DFT results

formula & system & theory & remark & result \\
\hline
interstitial H near the interface of HfSiO4 on Si(001) & 0.6 Å into the Si from interface 1, the upper (001) face of Si against HfSiO4, bonded to 1 O at charge +1, bonded to 2 Hf at charge -1 & hybrid DFT (HSE06) & one site in one model; one charge is only metastable; its depth differs with its charge; this method missed its lab check; includes rebonding & vertical level above valence band of Si (charge 0 to +1) 0.04 eV; relaxation energy after the vertical transition (charge 0 to +1) 1.90 eV; mass-weighted displacement ΔQ between the charge states (+1/0) 7.3 amu^½ Å \\
interstitial C near the interface of Si4O5N2 on Si(001) & 0.7 Å into the Si from interface 2, bonded to 1 H + 3 Si at charge +2, bonded to 3 Si at charge -2 & hybrid DFT (HSE06) & one site in one model; one charge is only metastable; includes a wider rearrangement of the stack; its rebonding leaves an atom further out short of a bond; this method missed its lab check; includes rebonding & vertical level above valence band of Si (charge -1 to 0) 0.44 eV; relaxation energy after the vertical transition (charge -1 to 0) 0.84 eV; mass-weighted displacement ΔQ between the charge states (0/-1) 18.9 amu^½ Å \\